Computed values

[DFT (PBEsol)] Sn2Ge5Si (I-4), Al substituting for Si, 1 in 4: lattice parameter a = 5.867 angstrom, unit-cell parameter c = 11.74 angstrom, mean dopant–neighbour distance over the 4 closest atoms = 2.470 angstrom, lattice volume change on a per-atom basis = 0.529 %
[rev-vdW-DF2] rhombohedral Ge2BiSbTe5 (R3m, rhombohedral), substitutional Cu on the Ge site (Cu_{Ge}) (site 1 of 2), Cu doping level: 25%: lattice parameter a = 4.236 angstrom, unit-cell parameter c = 53.54 angstrom, mean dopant–neighbour distance over the 3 closest atoms = 2.533 angstrom, lattice volume change on a per-atom basis = -1.562 %